Calculated properties

a 3C-AlN voltage-blocking layer 20 µm thick with a dopant concentration of 2·10¹⁵ cm⁻³ was studied in Golden-rule ionisation rates on PBE orbitals with energies corrected to HSE06, where its minimum hole energy for impact ionisation equals 5.32 eV.